First-principles data

A neutral vanadium-on-Li antisite defect in LiVN$_{2}$ (I$\bar{4}$2d) (simulation box of 40 atoms) was studied in DFT (PBEsol), where its calculated width of the largest electronic gap close to E$_{F}$ equals 1.437 eV and its calculated E$_{LUMO}$ − E$_{HOMO}$ equals 0.000 eV.